First-principles data

Calculations on GaEt3 adsorbed on Si(111), with one H on each top Si atom (non-dissociative adsorption, θ = 0.87 nm⁻²) with r2SCAN+rVV10 yield a min. nonbonded d(Ga···H), Ga in adsorbate, H in surface of 2.25 Å.